DFT results

At the hybrid DFT (HSE06) level, O_i in the interfacial region of HfO2 on Si(001) (3.5 Å into the Si from interface 1, the upper (001) face of Si against HfO2, bonded to 2 Si at charge 0) (remark: one site in one model; shallow levels aren't counted) shows a stable defect charge state q from VBM to CBM of Si of 0.00 e.

According to HISS, O_i in the interfacial region of Si4O5N2 on Si(001) (0.5 Å into the Si from interface 2, bonded to 2 Si at charge 0) (remark: one site in one model; shallow levels aren't counted) has a stable defect charge state q from VBM to CBM of Si of 0.00 e.